DFT results

compound & space group & system & method & remark & result \\
\hline
Sr2ScNbO6 & R-3, no. 148 & - & vdW-DF3-opt2 & - & atomic volume 13.1 Å3/atom \\
HfTiC2 & Pmmn, no. 59 & - & WC & - & density of states within about 0.2 eV of the Fermi energy 0.150 states/eV per atom \\
TaNb2Au6 & R-3m, no. 166 & at 8 GPa & DFT-r2SCAN & - & atomic volume 16.6 Å3/atom \\
SrCaYAgSe4 & P2/m, no. 10 & (001)-plane biaxial strain: +1.6%, cell clamped out of plane & DFT-r2SCAN & - & average nearest-neighbour interatomic distance 2.944 angstrom; min. Se–1NN distance 2.880 angstrom; first-shell Se bond distance (max.) 3.126 angstrom \\
Mo4AlC2As & P-6m2 & - & BEEF-vdW & - & formation energy -0.11 eV per atom \\
CdZnHg2STe3 & Amm2, no. 38 & - & rSCAN & doubtful: the gap is so narrow that the bands may be inverted & m_h* (harmonic average over directions) 0.069 m_0 \\
Cu3Sn4 & C2/m, no. 12 & - & DFT-r2SCAN & - & atomic volume 20.0 Å3/atom \\
SnSi2 & Imma, no. 74 & at 2 GPa & GFN1-xTB (tight binding) & - & atomic volume 24.1 Å3/atom \\